Relaxed structures from a DFT study of Ti on Ga's site at the As core of the 30° Shockley partial in GaAs (F-43m)

They can include metastable forms and reference structures, such as a clean host or a free molecule. Learned potentials proposed many of the starting structures, and made any amorphous part.

The defect in the dipole's cell (As288Ga287Ti, charge -3, net moment 2 μB), relaxed in r2SCAN:
576
Lattice="21.4436 -19.6645 0.9696 20.3312 19.6645 -0.8532 0 0 16.0337" pbc="T T T"
As 12.49 9.385 -0.386
Ga 14.821 10.197 -0.251
Ga 28.728 10.231 -0.269
As 17.177 6.104 -0.212
As 24.149 6.119 -0.156
Ga 19.495 6.921 -0.167
Ga 26.455 6.938 -0.201
As 19.482 9.379 -0.17
As 26.429 9.386 -0.198
Ga 21.799 10.198 -0.155
As 14.852 12.663 -0.214
As 21.805 12.653 -0.112
Ga 17.184 13.476 -0.131
Ga 24.118 13.475 -0.13
As 17.245 15.933 -0.039
As 24.141 15.927 -0.047
Ga 19.575 16.769 -0.003
Ga 26.861 -2.859 0.223
Ga 12.982 -2.865 0.269
As 31.645 -3.586 0.386
Ga 10.737 -6.287 0.507
Ga 31.626 -6.071 0.481
As 10.76 -3.889 0.536
As 8.397 -7.007 0.622
Ga 6.112 -2.9 0.759
Ga 34.002 -2.81 0.86
As 6.098 -0.436 0.967
Ga 3.874 0.432 1.022
As 41.19 -0.432 1.127
Ga 38.914 0.406 1.175
As 4.211 2.878 1.214
As 34.167 -0.368 1.286
Ga 6.591 3.661 1.268
As 6.637 6.129 1.36
Ga 34.49 3.747 1.518
Ga 8.991 6.906 1.508
As 11.405 2.764 1.607
As 34.529 6.187 1.557
Ga 11.329 10.24 1.592
As 32.189 2.997 1.679
Ga 13.714 3.632 1.736
As 13.676 6.103 1.681
Ga 29.909 7.002 1.682
As 29.895 9.437 1.712
Ga 27.676 3.681 1.848
As 20.672 6.112 1.846
As 27.622 6.136 1.795
Ga 16 6.921 1.777
Ga 22.983 6.93 1.847
As 15.995 9.385 1.768
As 22.96 9.383 1.845
Ga 18.319 10.2 1.831
Ga 25.271 10.202 1.815
As 9.539 -0.649 1.896
As 30.047 -0.407 1.948
Ga 11.772 0.322 1.909
As 18.416 2.842 1.871
As 25.38 2.855 1.901
Ga 20.725 3.657 1.896
As 25.267 12.648 1.856
As 18.339 12.658 1.875
Ga 20.66 13.48 1.904
As 16.251 -0.433 2.025
As 23.224 -0.424 2.034
Ga 18.543 0.389 2.015
Ga 25.519 0.402 1.998
As 20.707 15.935 1.992
Ga 23.026 16.77 1.984
As 18.722 -16.795 2.216
Ga 21.037 -15.963 2.184
Ga 21.106 -6.144 2.249
As 21.049 -3.692 2.178
Ga 16.401 -2.877 2.196
Ga 23.357 -2.875 2.178
As 21.108 -13.508 2.254
Ga 16.503 -12.673 2.32
Ga 23.431 -12.689 2.262
As 16.508 -10.226 2.344
As 23.454 -10.231 2.283
Ga 18.817 -9.411 2.292
Ga 25.78 -9.417 2.323
As 18.797 -6.961 2.272
As 25.772 -6.959 2.293
Ga 14.162 -6.157 2.344
As 14.117 -3.716 2.276
As 28.055 -3.679 2.27
Ga 30.374 -2.821 2.311
Ga 28.097 -6.137 2.362
Ga 32.173 0.656 2.377
As 30.45 -10.271 2.455
Ga 11.885 -9.441 2.485
As 11.872 -7.01 2.522
As 32.794 -6.942 2.52
Ga 9.57 -3.018 2.487
Ga 7.242 -6.198 2.646
Ga 35.136 -6.159 2.749
As 7.254 -3.765 2.711
As 35.191 -3.699 2.843
Ga 7.49 0.381 2.848
Ga 37.548 -2.897 2.946
As 2.789 -0.43 3.019
Ga 0.522 0.414 3.06
As 37.786 -0.444 3.168
Ga 35.506 0.36 3.259
As 7.792 2.818 3.269
As 35.615 2.849 3.47
As 10.16 6.062 3.546
Ga 10.184 3.566 3.551
Ga 33.378 7.007 3.58
As 12.494 9.395 3.625
Ga 31.084 3.854 3.694
As 31.051 6.268 3.691
Ga 12.489 6.912 3.662
Ga 28.741 10.238 3.738
As 14.92 2.836 3.793
As 28.841 2.865 3.84
As 17.184 6.114 3.8
As 24.156 6.123 3.85
Ga 19.503 6.929 3.843
Ga 26.462 6.953 3.804
As 19.49 9.386 3.838
As 26.436 9.402 3.81
Ga 14.825 10.209 3.76
As 14.85 12.675 3.798
As 21.908 2.849 3.912
Ga 17.234 3.655 3.858
Ga 24.21 3.668 3.897
Ga 21.807 10.207 3.854
As 21.822 12.663 3.895
Ga 17.183 13.481 3.884
Ga 24.139 13.489 3.879
As 12.783 -0.453 4.036
As 19.745 -0.423 4.026
As 26.635 -0.421 4.042
Ga 15.075 0.381 4.018
Ga 22.041 0.396 4.018
Ga 28.917 0.384 3.971
As 17.24 15.938 3.983
As 24.185 15.943 3.954
Ga 19.573 16.77 4.015
As 22.177 -16.788 4.181
Ga 17.578 -15.971 4.24
Ga 24.515 -15.961 4.194
As 17.572 -3.694 4.203
As 24.537 -3.695 4.204
Ga 19.869 -2.873 4.167
Ga 26.851 -2.866 4.239
As 17.644 -13.513 4.305
As 24.587 -13.503 4.267
Ga 19.956 -12.692 4.268
Ga 26.927 -12.697 4.323
As 19.973 -10.236 4.291
As 26.954 -10.23 4.338
Ga 22.289 -9.418 4.285
As 15.326 -6.963 4.343
As 22.274 -6.963 4.261
Ga 17.629 -6.142 4.274
Ga 24.592 -6.148 4.282
Ga 12.946 -2.893 4.272
Ga 15.35 -9.406 4.357
Ga 29.291 -9.417 4.435
As 29.301 -6.939 4.39
As 31.66 -3.587 4.39
As 13.045 -10.222 4.472
Ga 10.697 -6.142 4.523
Ga 31.631 -6.073 4.486
As 8.398 -6.987 4.634
As 10.658 -3.695 4.55
Ga 6.175 -2.894 4.761
Ga 34.039 -2.85 4.853
As 6.357 -0.435 4.88
Ga 32.253 0.651 4.861
Ga 4.067 0.408 4.971
As 41.159 -0.43 5.168
Ga 38.872 0.406 5.225
As 4.248 2.87 5.209
As 34.371 -0.436 5.283
Ga 6.612 3.662 5.273
As 6.649 6.132 5.357
Ga 34.509 3.753 5.491
Ga 8.996 6.916 5.523
As 11.391 2.792 5.635
As 32.226 2.975 5.642
As 34.537 6.192 5.555
Ga 11.33 10.246 5.603
As 13.679 6.107 5.699
Ga 29.905 7.022 5.722
As 29.893 9.457 5.737
Ga 13.715 3.635 5.765
Ga 27.668 3.691 5.825
As 27.619 6.146 5.803
Ga 16.004 6.927 5.789
As 16.001 9.39 5.776
Ga 18.326 10.204 5.839
Ga 25.279 10.215 5.827
As 30.241 -0.351 5.942
As 18.43 2.849 5.885
As 25.374 2.858 5.908
Ga 20.737 3.664 5.907
As 20.68 6.119 5.855
Ga 22.991 6.938 5.854
As 22.968 9.391 5.854
As 18.352 12.661 5.881
As 25.281 12.664 5.87
Ga 20.675 13.487 5.91
As 16.283 -0.423 6.032
As 23.202 -0.425 6.043
Ga 11.55 0.342 6.001
Ga 18.573 0.396 6.012
Ga 25.486 0.404 6.027
As 20.737 15.942 5.994
Ga 23.064 16.782 5.987
As 18.716 -16.794 6.23
Ga 21.036 -15.965 6.198
As 21.046 -3.693 6.182
Ga 16.395 -2.873 6.195
Ga 23.352 -2.875 6.185
As 21.107 -13.508 6.265
Ga 16.509 -12.67 6.322
Ga 23.431 -12.687 6.273
As 16.511 -10.225 6.347
As 23.457 -10.228 6.292
Ga 18.819 -9.41 6.299
Ga 25.784 -9.412 6.331
As 18.796 -6.961 6.276
As 25.78 -6.951 6.3
Ga 14.158 -6.144 6.35
Ga 21.104 -6.144 6.255
As 14.104 -3.701 6.287
As 28.077 -3.659 6.274
Ga 30.402 -2.785 6.309
Ga 28.108 -6.122 6.366
As 30.452 -10.265 6.464
Ga 11.874 -9.397 6.484
As 11.853 -6.954 6.513
As 32.792 -6.938 6.531
Ga 9.551 -2.852 6.622
Ga 7.256 -6.168 6.665
As 7.272 -3.735 6.744
Ga 35.132 -6.155 6.769
As 35.176 -3.694 6.877
Ga 7.504 0.392 6.925
Ga 37.528 -2.885 6.964
As 2.909 -0.419 6.981
Ga 0.615 0.409 7.032
As 9.667 -0.528 7.203
As 37.698 -0.425 7.215
Ga 35.407 0.441 7.341
As 7.765 2.844 7.29
As 35.598 2.899 7.487
Ga 10.159 3.574 7.584
As 10.157 6.071 7.561
Ga 33.374 6.999 7.577
As 12.496 9.399 7.634
Ga 31.083 3.734 7.678
As 31.071 6.185 7.686
Ga 12.486 6.917 7.678
As 14.934 2.834 7.808
As 28.811 2.887 7.837
As 17.191 6.122 7.81
Ga 26.46 6.953 7.816
As 19.494 9.392 7.847
As 26.438 9.405 7.821
Ga 14.828 10.206 7.769
Ga 28.735 10.262 7.753
As 14.858 12.67 7.804
Ga 28.998 0.442 7.906
As 21.915 2.851 7.925
Ga 17.24 3.663 7.87
Ga 24.215 3.675 7.908
As 24.155 6.129 7.861
Ga 19.508 6.936 7.853
Ga 21.812 10.213 7.863
As 21.827 12.669 7.907
Ga 17.191 13.481 7.885
Ga 24.144 13.499 7.892
As 12.866 -0.432 8.014
As 19.759 -0.423 8.028
As 26.699 -0.409 8.018
Ga 15.136 0.379 8.041
Ga 22.044 0.397 8.029
As 17.255 15.938 7.976
As 24.191 15.952 7.975
Ga 19.59 16.771 8.01
As 22.2 -16.79 8.182
Ga 24.536 -15.97 8.194
As 17.571 -3.696 8.202
As 24.545 -3.687 8.209
Ga 19.869 -2.874 8.171
Ga 26.861 -2.858 8.238
Ga 17.58 -15.963 8.253
As 17.643 -13.506 8.314
As 24.596 -13.509 8.269
Ga 19.956 -12.688 8.277
Ga 26.933 -12.699 8.326
As 19.976 -10.232 8.298
As 26.956 -10.231 8.344
Ga 22.292 -9.413 8.293
As 15.325 -6.971 8.341
As 22.278 -6.958 8.267
Ga 17.626 -6.145 8.277
Ga 24.596 -6.142 8.288
Ga 12.948 -2.87 8.3
Ga 15.347 -9.414 8.36
Ga 29.288 -9.407 8.44
As 29.296 -6.932 8.398
As 31.645 -3.585 8.402
As 13.036 -10.221 8.463
Ga 31.626 -6.069 8.496
Ga 10.72 -6.15 8.566
As 10.679 -3.726 8.606
As 8.408 -6.97 8.65
Ga 6.177 -2.861 8.785
Ga 34.001 -2.81 8.876
As 6.332 -0.404 8.949
Ga 4.052 0.412 9.03
As 41.214 -0.43 9.132
Ga 38.931 0.407 9.186
As 4.24 2.876 9.228
As 34.16 -0.368 9.301
Ga 6.601 3.68 9.291
As 6.644 6.147 9.371
Ga 34.489 3.748 9.528
Ga 8.989 6.941 9.525
As 11.379 2.772 9.643
As 34.529 6.188 9.561
Ga 11.331 10.252 9.61
As 32.188 2.997 9.694
As 13.677 6.1 9.707
Ga 29.91 7.008 9.697
As 29.897 9.445 9.727
Ga 13.699 3.621 9.77
As 27.623 6.14 9.81
Ga 15.999 6.924 9.798
As 15.998 9.389 9.786
Ga 18.322 10.204 9.848
Ga 25.282 10.222 9.835
As 18.434 2.85 9.896
As 25.381 2.857 9.917
Ga 20.738 3.668 9.916
Ga 27.677 3.684 9.864
As 20.682 6.123 9.865
Ga 22.992 6.942 9.865
As 22.971 9.396 9.863
As 18.345 12.663 9.891
As 25.289 12.673 9.88
Ga 20.667 13.486 9.918
As 16.351 -0.43 10.035
As 23.223 -0.422 10.044
As 30.043 -0.407 9.964
Ga 11.608 0.298 9.995
Ga 18.615 0.398 10.021
Ga 25.519 0.403 10.012
As 20.72 15.941 10.006
Ga 23.043 16.779 9.996
As 18.73 -16.793 10.231
Ga 21.047 -15.966 10.198
As 21.049 -3.69 10.187
Ga 16.409 -2.879 10.204
Ga 23.357 -2.873 10.191
As 21.112 -13.509 10.269
Ga 16.503 -12.672 10.333
Ga 23.436 -12.691 10.276
As 23.456 -10.232 10.299
Ga 18.817 -9.409 10.304
Ga 25.782 -9.419 10.338
As 18.797 -6.96 10.281
As 25.772 -6.96 10.309
Ga 21.105 -6.142 10.262
As 14.126 -3.722 10.287
As 28.053 -3.679 10.287
Ga 30.373 -2.821 10.327
As 16.509 -10.225 10.353
Ga 14.172 -6.157 10.355
Ga 28.096 -6.136 10.378
Ga 32.168 0.656 10.393
As 30.449 -10.246 10.468
Ga 11.882 -9.42 10.493
As 11.873 -6.985 10.536
As 32.796 -6.933 10.537
Ga 7.266 -6.152 10.677
Ga 9.597 -2.837 10.689
Ga 35.138 -6.154 10.766
As 7.297 -3.712 10.757
As 35.193 -3.695 10.858
Ga 37.55 -2.895 10.958
As 2.847 -0.421 11.001
Ga 7.554 0.395 10.987
Ga 0.564 0.412 11.052
As 37.786 -0.441 11.172
Ga 35.506 0.363 11.267
As 7.775 2.857 11.296
As 9.754 -0.495 11.372
As 35.615 2.852 11.482
Ga 10.168 3.613 11.591
As 10.152 6.098 11.55
Ga 33.382 6.996 11.585
As 12.496 9.403 11.641
Ga 31.083 3.851 11.709
As 31.052 6.265 11.704
Ga 12.483 6.922 11.68
As 14.926 2.82 11.812
As 17.186 6.116 11.817
Ga 26.463 6.953 11.821
As 26.438 9.401 11.827
Ga 14.825 10.212 11.777
Ga 28.743 10.237 11.756
As 14.85 12.678 11.815
As 21.913 2.849 11.932
As 28.84 2.863 11.855
Ga 17.228 3.657 11.876
Ga 24.213 3.669 11.915
As 24.159 6.124 11.867
Ga 19.503 6.931 11.861
As 19.489 9.387 11.854
Ga 21.805 10.208 11.87
As 21.818 12.662 11.912
Ga 17.182 13.483 11.898
Ga 24.132 13.49 11.896
As 12.966 -0.451 11.994
Ga 15.194 0.365 12.022
Ga 22.057 0.396 12.039
Ga 28.912 0.382 11.989
As 17.238 15.94 11.996
As 24.171 15.943 11.979
Ga 19.569 16.772 12.023
As 19.77 -0.422 12.051
As 26.629 -0.422 12.06
As 22.186 -16.788 12.194
Ga 24.523 -15.964 12.204
As 17.584 -3.698 12.213
As 24.535 -3.694 12.22
Ga 19.878 -2.873 12.18
Ga 17.579 -15.969 12.252
As 17.644 -13.511 12.319
As 24.591 -13.504 12.281
Ga 19.956 -12.69 12.281
Ga 26.93 -12.695 12.34
As 19.972 -10.234 12.306
Ga 22.289 -9.416 12.299
As 22.272 -6.961 12.276
Ga 17.636 -6.144 12.287
Ga 24.591 -6.148 12.298
Ga 12.996 -2.869 12.301
Ga 26.849 -2.867 12.256
As 26.955 -10.228 12.357
Ga 15.355 -9.411 12.37
As 15.336 -6.97 12.353
As 29.3 -6.933 12.408
As 31.66 -3.584 12.407
As 13.053 -10.237 12.466
Ga 29.29 -9.41 12.454
Ga 31.631 -6.069 12.503
Ga 10.729 -6.18 12.578
As 10.717 -3.751 12.641
As 8.411 -6.989 12.655
Ga 6.154 -2.881 12.78
Ga 34.041 -2.848 12.869
As 6.27 -0.42 12.936
Ga 32.253 0.651 12.876
Ga 4.003 0.416 13.023
As 41.159 -0.427 13.153
Ga 38.872 0.407 13.224
As 4.229 2.875 13.234
As 34.373 -0.433 13.296
Ga 6.596 3.668 13.292
As 6.643 6.136 13.383
Ga 34.51 3.752 13.506
Ga 8.993 6.919 13.538
As 11.336 2.688 13.591
As 34.537 6.19 13.568
Ga 11.328 10.246 13.62
Ti 11.198 0.093 13.746
As 32.226 2.975 13.657
As 13.659 6.07 13.704
Ga 29.904 7.008 13.737
As 29.896 9.44 13.75
Ga 13.648 3.579 13.766
Ga 27.667 3.684 13.843
As 27.617 6.138 13.819
Ga 15.982 6.907 13.802
As 15.99 9.375 13.791
Ga 25.268 10.196 13.842
As 18.428 2.843 13.9
As 25.373 2.854 13.926
Ga 20.733 3.66 13.924
As 20.675 6.114 13.871
Ga 22.986 6.929 13.871
As 22.958 9.38 13.87
Ga 18.315 10.193 13.855
As 25.258 12.64 13.886
As 18.34 12.652 13.897
Ga 20.66 13.478 13.924
As 30.24 -0.351 13.959
Ga 18.6 0.391 14.045
As 20.71 15.934 14.01
Ga 23.027 16.774 14
As 16.33 -0.436 14.063
As 23.198 -0.426 14.072
Ga 25.483 0.4 14.051
As 18.714 -16.793 14.243
Ga 21.034 -15.964 14.209
As 21.045 -3.693 14.203
Ga 16.421 -2.883 14.213
Ga 23.351 -2.877 14.204
As 21.106 -13.507 14.279
Ga 16.508 -12.67 14.339
Ga 23.431 -12.686 14.285
As 23.456 -10.227 14.308
Ga 18.818 -9.409 14.316
Ga 25.784 -9.412 14.349
As 18.796 -6.96 14.296
As 25.779 -6.951 14.318
Ga 21.104 -6.144 14.274
As 14.141 -3.724 14.303
As 28.076 -3.66 14.292
Ga 30.402 -2.785 14.326
As 16.51 -10.225 14.366
Ga 14.18 -6.16 14.368
Ga 28.107 -6.123 14.385
As 30.45 -10.262 14.484
Ga 11.894 -9.463 14.493
As 11.899 -7.042 14.52
As 32.791 -6.938 14.549
Ga 7.231 -6.211 14.675
Ga 9.517 -3.006 14.704
Ga 35.131 -6.155 14.785
As 7.216 -3.782 14.76
As 35.175 -3.694 14.894
Ga 37.527 -2.884 14.979
As 2.816 -0.424 14.996
Ga 0.548 0.414 15.045
Ga 7.267 0.37 15.038
As 37.702 -0.423 15.223
As 7.736 2.808 15.308
As 9.414 -0.64 15.372
Ga 35.41 0.442 15.354
As 35.597 2.901 15.504
Ga 10.162 3.523 15.543
As 10.146 6.038 15.569
Ga 33.38 6.981 15.6
Ga 31.084 3.73 15.696
As 31.072 6.179 15.704
Ga 12.474 6.899 15.678
As 14.905 2.802 15.804
As 12.784 -0.467 15.877
Ga 28.999 0.44 15.924
As 21.91 2.846 15.942
As 28.812 2.885 15.855
Ga 17.213 3.642 15.875
Ga 24.211 3.668 15.925
As 26.7 -0.411 16.039
Ga 15.058 0.335 16.008
As 19.747 -0.426 16.075
Ga 22.034 0.393 16.062
As 22.181 -16.788 16.201
Ga 24.516 -15.96 16.21
As 17.576 -3.698 16.233
As 24.543 -3.687 16.228
Ga 19.871 -2.877 16.196
Ga 17.578 -15.963 16.269
As 17.641 -13.506 16.332
As 24.588 -13.502 16.288
Ga 19.954 -12.687 16.293
Ga 26.928 -12.7 16.347
As 19.974 -10.232 16.316
Ga 22.29 -9.414 16.31
As 22.277 -6.959 16.285
Ga 17.631 -6.145 16.303
Ga 24.595 -6.143 16.306
As 26.954 -10.232 16.365
Ga 15.349 -9.418 16.383
As 15.33 -6.974 16.371
As 29.297 -6.937 16.418
As 13.044 -10.244 16.491
Ga 29.289 -9.414 16.462
